First-principles data

r2SCAN meta-GGA gives In2LaCa (P4/mmm, #123) a Ca 3d partial density of states at the Fermi level per eV per Ca atom of 0.27, a La 5d partial density of states at the Fermi level per eV per La atom of 0.77, a La 4f partial density of states at the Fermi level per eV per La atom of 0.096, an In 5s partial density of states at the Fermi level per eV per In atom of 0.040 and an In 5p partial density of states at the Fermi level per eV per In atom of 0.39.
r2SCAN meta-GGA predicts that InRhNiTi (I-4m2, #119) has a Ti 3d partial density of states at the Fermi level per eV per Ti atom of 0.46, a Ni 3d partial density of states at the Fermi level per eV per Ni atom of 0.35, a Rh 4d partial density of states at the Fermi level per eV per Rh atom of 0.23, an In 5s partial density of states at the Fermi level per eV per In atom of 0.004 and an In 5p partial density of states at the Fermi level per eV per In atom of 0.21.
r2SCAN meta-GGA gives NbVAl2 (I4/mmm) a Nb 4d partial density of states at the Fermi level per eV per Nb atom of 0.60, a V 3d partial density of states at the Fermi level per eV per V atom of 0.80 and an Al 3p partial density of states at the Fermi level per eV per Al atom of 0.12.
r2SCAN meta-GGA predicts that Au4PdMg3 (P4/mmm, #123) has a Pd 4d partial density of states at the Fermi level per eV per Pd atom of 0.27 and an Au 5d partial density of states at the Fermi level per eV per Au atom of 0.059.
r2SCAN meta-GGA gives Sc2Pd3Cu4 (C2/m) a Sc 3d partial density of states at the Fermi level per eV per Sc atom of 0.75, a Pd 4d partial density of states at the Fermi level per eV per Pd atom of 0.18 and a Cu 3d partial density of states at the Fermi level per eV per Cu atom of 0.10.
r2SCAN meta-GGA predicts that V2ThSi2C (P4/mmm, #123) has a Th 6d partial density of states at the Fermi level per eV per Th atom of 0.39, a Th 5f partial density of states at the Fermi level per eV per Th atom of 0.27, a V 3d partial density of states at the Fermi level per eV per V atom of 1.07, a Si 3p partial density of states at the Fermi level per eV per Si atom of 0.099 and a C 2p partial density of states at the Fermi level per eV per C atom of 0.11.
r2SCAN meta-GGA gives Pd8TaMg2 (C2/m, #12) a Ta 5d partial density of states at the Fermi level per eV per Ta atom of 1.11 and a Pd 4d partial density of states at the Fermi level per eV per Pd atom of 0.30.
r2SCAN meta-GGA gives W2Sc5C7 (Cmmm, #65) a Sc 3d partial density of states at the Fermi level per eV per Sc atom of 0.25, a W 5d partial density of states at the Fermi level per eV per W atom of 0.41 and a C 2p partial density of states at the Fermi level per eV per C atom of 0.070.